Calculated properties

| Formula | Space group | Case | experiment | Functional | Remark | Result |
|---|---|---|---|---|---|---|
| ordered Ga0.8Al0.2P0.4As0.6 | P1, No. 1 | V_P^{0} (next to 4 Ga), 30-atom supercell, referenced to the pure elements | - | PBEsol+D3(BJ) | doubtful: it includes the strain energy of another functional's geometry | E_form 3.4 eV |
| AlCo2Ni | I-4m2, No. 119 | (100) slab, thickness t = 7.3 Å | - | GGA-PBEsol | - | surface energy γ 2.6 J/m² |
| InBi2Se4 | R-3m | sheet, 2 layers | - | r2SCAN+D3(BJ) | - | average nearest-neighbour interatomic distance 2.864 angstrom; thickness d from the bottommost to the topmost atom 23.33 angstrom; average interlayer distance d 13.02 angstrom |
| Ir3Mg2Zn6 | - | film with its surfaces parallel to the (100) planes, ~9 Å thick, indexed on the ordered crystal's axes | - | LDA | - | density of electronic states g(E) within roughly 0.2 eV on either side of the Fermi level 0.458 states/eV per atom |
| O4SiZn2-V | Imma, No. 74 | - | O4SiZn2 (willemite, R-3): band gap = 5.4 eV | HSEsol | - | computed max. energy gap near E_F 4.134 eV; computed energy gap between occupied and unoccupied states 4.134 eV |
| Nb3Ti | P4/mmm, No. 123 | Zr_Ti, 1 of 8 replaced | - | GGA-PBEsol | - | substitution energy 0.2 eV |
| AgInPtSc | F-43m, No. 216 | (110) slab, thickness t = 7.0 Å | - | r²SCAN | - | workfunction 4.2 eV |
| CuIrSrZn | R3m, No. 160 | (11-20) slab, thickness t = 8.6 Å | - | HSE | - | computed E_gap 0.0 eV |
| Ag4CoCu3 | P3m1, No. 156 | Pd_Ag (next to 9 Ag and 3 Cu), with 25% palladium | - | r²SCAN | - | density of electronic states g(E) within roughly 0.4 eV on either side of the Fermi level 0.415 states/eV per atom; electron spin polarization in an energy window around E_F -26.01 %; net spin magnetisation per cell 1.935 μ_B; maximum site-projected spin moment 2.040 μ_B |
| GaMg3 | Pm-3m, No. 221 | (111) slab, thickness t = 10.0 Å | - | LDA | doubtful: it includes the strain energy of another functional's geometry | surface energy γ 0.7 J/m² |
| Cu2MoPt9 | P4/mmm, No. 123 | V_Pt^{0} (site 3 of 4), supercell size: 48 atoms | - | r2SCAN+D3(BJ) | - | density of electronic states g(E) within roughly 0.4 eV on either side of the Fermi level 0.897 states/eV per atom |
| LiLa2NbO6 | P21/c | - | - | HISS | - | computed minimum vertical band gap 6.000 eV |
| CaCo4P2 | P42/mnm | neutral P vacancy, 28-atom cell | - | r²SCAN | - | mean outward relaxation of the nearest neighbours around the defect -0.051 angstrom; largest displacement of a host atom 0.109 angstrom |
| ClMnS2Sb | Pnma, No. 62 | - | - | r²SCAN | not the ground state | maximum site-projected spin moment 4.494 μ_B |
| Ti2S3 | R-3 | - | - | BLYP | - | density of electronic states g(E) within roughly 0.4 eV on either side of the Fermi level 0.670 states/eV per atom |
| Pt2B | Pnnm | (010) surface, 5.6 Å film | - | r2SCAN+SOC | doubtful | density of electronic states g(E) within roughly 0.2 eV on either side of the Fermi level 0.485 states/eV per atom |
| AsCu3S4 | P-43m, No. 215 | Au_As, 1 of 4 replaced | - | OFR2 | - | density of electronic states g(E) within roughly 0.4 eV on either side of the Fermi level 0.529 states/eV per atom |
| Ca3Mg2In2 | - | (001) film, about 10 Å thick (on the ordered crystal's own axes), with Sr for the outermost Ca | - | GGA-PBEsol | - | density of electronic states g(E) within roughly 0.2 eV on either side of the Fermi level 0.669 states/eV per atom |
| Mo2NbPt | P4_2/mmc, No. 131 | - | - | GGA-PBEsol | - | density of electronic states g(E) within roughly 0.4 eV on either side of the Fermi level 1.106 states/eV per atom |
| Al5Ni3Pt2 | P2/m, No. 10 | - | - | mBEEF | - | density of electronic states g(E) within roughly 0.2 eV on either side of the Fermi level 0.339 states/eV per atom |
| C4NbTa2Ti | P4mm, No. 99 | - | - | PET-OMAD-S (machine-learned potential) | without LO-TO splitting | top zone-centre optical mode 698 1/cm |
| TaNb4Se2S2 | C2/m | (001) surface, 20.8 Å film | - | GGA-PBEsol | - | density of electronic states g(E) within roughly 0.2 eV on either side of the Fermi level 0.511 states/eV per atom |
| CoIrScSn | F-43m, No. 216 | (110) slab, thickness t = 6.7 Å | - | r²SCAN | - | average nearest-neighbour interatomic distance 2.662 angstrom; film thickness t from the outermost nuclear positions 4.721 angstrom; shortest interatomic distance 2.576 angstrom |
| Ir2Rh | I4_1/amd, No. 141 | (001) slab, thickness t = 22.9 Å | - | TASK | - | density of electronic states g(E) within roughly 0.2 eV on either side of the Fermi level 1.050 states/eV per atom |